{"compound": "MnEuO3", "space_group": "Pnma", "method": "r²SCAN", "mass per unit volume [g/cm³]": 7.53, "E_hull (compound itself excluded from the hull) [meV per atom]": -46, "atomisation energy per atom [eV/atom]": 5.54, "N(EF) [per eV per atom]": 1.10}
{"compound": "AgP2", "space_group": "P2_1/c", "observed": "density = 5.01 g/cm³", "method": "r²SCAN", "mass per unit volume [g/cm³]": 4.96, "E_hull (compound itself excluded from the hull) [meV per atom]": 0, "atomisation energy per atom [eV/atom]": 3.26}
{"compound": "Y2ZnS", "space_group": "Cmcm", "method": "r²SCAN", "mass per unit volume [g/cm³]": 5.11, "E_hull (compound itself excluded from the hull) [meV per atom]": -5, "atomisation energy per atom [eV/atom]": 4.51, "N(EF) [per eV per atom]": 0.58}
{"compound": "FeTaAs", "space_group": "Pnma", "method": "r²SCAN", "mass per unit volume [g/cm³]": 12.39, "E_hull (compound itself excluded from the hull) [meV per atom]": 160, "N(EF) [per eV per atom]": 0.54}
{"compound": "TlY", "space_group": "Cmcm", "system": "no spin", "method": "r²SCAN", "mass per unit volume [g/cm³]": 8.57, "N(EF) [per eV per atom]": 0.749}
{"compound": "CrAlGe", "space_group": "F222", "method": "r²SCAN", "mass per unit volume [g/cm³]": 5.79, "E_hull (compound itself excluded from the hull) [meV per atom]": 152, "atomisation energy per atom [eV/atom]": 3.65, "N(EF) [per eV per atom]": 0.38}
{"compound": "Sn11GaMn12Zr2", "space_group": "P-6m2", "method": "r²SCAN", "mass per unit volume [g/cm³]": 7.61, "E_hull (compound itself excluded from the hull) [meV per atom]": 12, "atomisation energy per atom [eV/atom]": 3.57, "N(EF) [per eV per atom]": 0.62}
{"compound": "Pt4Lu5", "space_group": "Pnma", "method": "r²SCAN", "mass per unit volume [g/cm³]": 14.22, "E_hull (compound itself excluded from the hull) [meV per atom]": -4, "atomisation energy per atom [eV/atom]": 6.21, "N(EF) [per eV per atom]": 0.56}
{"compound": "TiSe3", "space_group": "P2_1/m", "method": "optB86b-vdW", "mass per unit volume [g/cm³]": 5.55, "E_hull (compound itself excluded from the hull) [meV per atom]": 8, "N(EF) [per eV per atom]": 0.25}
{"compound": "Cr3AlMn2Se8", "space_group": "R-3m", "method": "r2SCAN+rVV10", "mass per unit volume [g/cm³]": 5.12, "E_hull (compound itself excluded from the hull) [meV per atom]": 3, "atomisation energy per atom [eV/atom]": 4.02}
{"compound": "Al6Cu3Fe", "space_group": "P3m1", "method": "r²SCAN", "mass per unit volume [g/cm³]": 4.73, "E_hull (compound itself excluded from the hull) [meV per atom]": 19, "atomisation energy per atom [eV/atom]": 4.02, "N(EF) [per eV per atom]": 0.25}
{"compound": "Ni7Fe", "space_group": "P4/mmm", "method": "r²SCAN", "mass per unit volume [g/cm³]": 9.08, "E_hull (compound itself excluded from the hull) [meV per atom]": 12, "atomisation energy per atom [eV/atom]": 4.71, "N(EF) [per eV per atom]": 1.02}
{"compound": "BiSb3S6", "space_group": "P2_1/m", "method": "r2SCAN+rVV10", "mass per unit volume [g/cm³]": 5.14, "E_hull (compound itself excluded from the hull) [meV per atom]": 2, "atomisation energy per atom [eV/atom]": 3.29}
{"compound": "Ag3ZrF7", "space_group": "Cm", "method": "r²SCAN", "mass per unit volume [g/cm³]": 5.69, "E_hull (compound itself excluded from the hull) [meV per atom]": 15, "atomisation energy per atom [eV/atom]": 4.33}
{"compound": "alpha-PbO2-type MnF2", "observed": "density = 3.99 g/cm³ (orthorhombic high-pressure phase (II), X-ray density, X-ray diffraction)", "method": "r2SCAN+U", "mass per unit volume [g/cm³]": 3.99, "E_hull (compound itself excluded from the hull) [meV per atom]": -210}
{"compound": "LaP3O9·3H2O", "space_group": "P-6", "method": "r2SCAN+rVV10", "mass per unit volume [g/cm³]": 3.05, "E_hull (compound itself excluded from the hull) [meV per atom]": 34, "atomisation energy per atom [eV/atom]": 4.94}
{"compound": "LiCa3RuO6", "space_group": "R-3c", "method": "r²SCAN", "mass per unit volume [g/cm³]": 4.11, "E_hull (compound itself excluded from the hull) [meV per atom]": -31, "atomisation energy per atom [eV/atom]": 5.35}
{"compound": "ordered CoGe0.5Si0.5", "space_group": "P2_1", "method": "r²SCAN", "mass per unit volume [g/cm³]": 8.06, "E_hull (compound itself excluded from the hull) [meV per atom]": 70, "atomisation energy per atom [eV/atom]": 4.72, "N(EF) [per eV per atom]": 0.19}
{"compound": "ScSbTe", "space_group": "Pnma", "method": "r2SCAN+rVV10", "mass per unit volume [g/cm³]": 6.47, "E_hull (compound itself excluded from the hull) [meV per atom]": 65, "atomisation energy per atom [eV/atom]": 4.16}
{"compound": "Sc2O3", "space_group": "R-3c", "observed": "Sc2O3 (Ia-3): cohesive energy = 7.07 eV per atom (heats of formation); Sc2O3 (body-centred cubic, Ia-3): density = 3.864 g/cm³", "method": "r²SCAN", "mass per unit volume [g/cm³]": 3.92, "E_hull (compound itself excluded from the hull) [meV per atom]": 37, "atomisation energy per atom [eV/atom]": 7.14}
{"compound": "Y3Ba5S8", "space_group": "R-3m", "method": "r²SCAN", "mass per unit volume [g/cm³]": 4.55, "E_hull (compound itself excluded from the hull) [meV per atom]": 51, "atomisation energy per atom [eV/atom]": 5.20, "N(EF) [per eV per atom]": 0.34}
{"compound": "Sr2Te3", "space_group": "P-1", "method": "r2SCAN+rVV10", "mass per unit volume [g/cm³]": 4.98, "E_hull (compound itself excluded from the hull) [meV per atom]": 119, "atomisation energy per atom [eV/atom]": 3.79}
{"compound": "Ga5Eu3", "space_group": "Cmcm", "method": "r²SCAN", "mass per unit volume [g/cm³]": 7.18, "E_hull (compound itself excluded from the hull) [meV per atom]": -4, "atomisation energy per atom [eV/atom]": 3.21, "N(EF) [per eV per atom]": 0.54}
{"compound": "ScTaC", "space_group": "P-3m1", "method": "r²SCAN", "mass per unit volume [g/cm³]": 8.55, "E_hull (compound itself excluded from the hull) [meV per atom]": 4, "atomisation energy per atom [eV/atom]": 7.17, "N(EF) [per eV per atom]": 0.36}
{"compound": "Ti10Al3Sb3", "space_group": "P-62m", "method": "r²SCAN", "mass per unit volume [g/cm³]": 5.41, "E_hull (compound itself excluded from the hull) [meV per atom]": 51, "atomisation energy per atom [eV/atom]": 4.55, "N(EF) [per eV per atom]": 0.62}
{"compound": "NbNiSr2O6", "space_group": "Fm-3m", "method": "r²SCAN", "mass per unit volume [g/cm³]": 5.86, "E_hull (compound itself excluded from the hull) [meV per atom]": 5, "atomisation energy per atom [eV/atom]": 5.85, "N(EF) [per eV per atom]": 0.13}
{"compound": "ordered Hf0.75Ti0.25C", "space_group": "Cmmm", "method": "r²SCAN", "mass per unit volume [g/cm³]": 10.98, "E_hull (compound itself excluded from the hull) [meV per atom]": 39, "atomisation energy per atom [eV/atom]": 7.80, "N(EF) [per eV per atom]": 0.12}
{"compound": "Nb2AgLaO7", "space_group": "I-4m2", "method": "r²SCAN", "mass per unit volume [g/cm³]": 5.58, "E_hull (compound itself excluded from the hull) [meV per atom]": 54, "atomisation energy per atom [eV/atom]": 6.36}
{"compound": "Ir3Li", "space_group": "Imm2", "method": "r²SCAN", "mass per unit volume [g/cm³]": 17.82, "E_hull (compound itself excluded from the hull) [meV per atom]": -43, "atomisation energy per atom [eV/atom]": 5.94, "N(EF) [per eV per atom]": 0.66}
{"compound": "NiTa3B3", "space_group": "Cmcm", "method": "r²SCAN", "mass per unit volume [g/cm³]": 13.59, "E_hull (compound itself excluded from the hull) [meV per atom]": 20, "atomisation energy per atom [eV/atom]": 7.50, "N(EF) [per eV per atom]": 0.47}
{"compound": "MgBaSi", "space_group": "P4/nmm", "observed": "density = 3.76 g/cm³ (anti-PbFCl type, from cell volume, X-ray)", "method": "r²SCAN", "mass per unit volume [g/cm³]": 3.70, "E_hull (compound itself excluded from the hull) [meV per atom]": -98, "atomisation energy per atom [eV/atom]": 3.28, "N(EF) [per eV per atom]": 0.08}
{"compound": "HfMn2Ga5", "space_group": "I4/mmm", "method": "r²SCAN", "mass per unit volume [g/cm³]": 8.66, "E_hull (compound itself excluded from the hull) [meV per atom]": 7, "atomisation energy per atom [eV/atom]": 3.69, "N(EF) [per eV per atom]": 0.32}